First-principles data

compound, symmetry, case, theory, remark, result
Ca2Zn2SiGe, "P-6m2, No. 187", "neutral vacant Ge site (Va_{Ge}), 24-atom simulation cell, with respect to the elemental phases", DFT-HSE06, doubtful: it includes the strain energy of another functional's geometry, ΔE_f 2.4 eV
LiNbO3-type MgTiO3, -, "Mn replacing Ti (Mn_{Ti}), 25% Mn doping", vdW-DF-cx, -, net spin magnetisation per cell 3 μ_B; highest spin moment of any atom 2.551 μ_B
Ir3CoSi2, "Pmc2_1, No. 26", "(1 1 0)-oriented surface, 6.9 Å slab", DFT-r2SCAN, -, density of states within about 0.2 eV of the Fermi energy 0.527 states/eV per atom; spin polarization near the Fermi level -9.63 %; highest spin moment of any atom 1.644 μ_B
AuAg5, "P4/mmm, No. 123", -, EAM (force field), -, volume per atom 17 Å^3/atom
Ni2Zn2Ge, "P-3m1, No. 164", "(10-10)-oriented surface, 10.2 Å slab", DFT-r2SCAN, -, work function 4.4 eV
TiCr2, "Fd-3m, No. 227", "Be replacing Cr (Be_{Cr}), 1/16 substitution", DFT-HSE06, -, density of states within about 0.4 eV of the Fermi energy 0.540 states/eV per atom
InBiO2, "R-3m, No. 166", "Cd replacing In (Cd_{In}), 1/7 substitution", DFT (LDA), doubtful, substitutional energy 1.3 eV
Ag2Al, "C2/c, No. 15", -, PET-OMat-S (machine-learned potential), -, volume per atom 17 Å^3/atom
ZrNi4P2, "P4_2/mnm, No. 136", "Hf replacing Zr (Hf_{Zr}), 1/4 substitution", r2SCAN+SOC, -, substitutional energy 0.3 eV
V3W3Mo, P-1, "(100) surface, 9.2 Å film", r2SCAN+SOC, -, density of states within about 0.2 eV of the Fermi energy 0.770 states/eV per atom
Sc2TeSe, "P-6m2, No. 187", "(11-20)-oriented surface, 7.7 Å slab", WC, -, density of states within about 0.2 eV of the Fermi energy 0.875 states/eV per atom
In7AsSb6, "I-4m2, No. 119", "neutral Sb self-interstitial (Sb_{i}), 28-atom simulation cell, with respect to the elemental phases", DFT (LDA), doubtful: it includes the strain energy of another functional's geometry, ΔE_f 2.1 eV